We ran vdW-DF-cx on ZrAsF [P-6m2] (P = 2 GPa) and found that its volume is 15 Å³/atom.
When InGa3P4 [R3m] (+3% (0001) biaxial strain) is calculated with DFT (PBEsol) (remark: without LO-TO splitting), the highest zone-center phonon is 366 cm-1.